Computed values

When AlOs2Ti (space group Fm-3m, #225) is calculated with r2SCAN, from the Fermi surface, the mean intraband plasma frequency is 4.80 eV. We ran r2SCAN+rVV10 on K3S2 (space group Immm, #71) and found that its magnetization M is 0.00 μB/atom. We ran r²SCAN on C2K2O6Zn (space group C2/m, #12) and found that its density is 3.31 g cm⁻³. When I2O4RbSb3 (space group P1, #1) is calculated with r2SCAN, static, by perturbation theory, the d_powder(ω = 0) is 9.40 pm/V and the static-limit second-order nonlinear coefficient d for identical polarisations at the optimum orientation is 12.94 pm/V.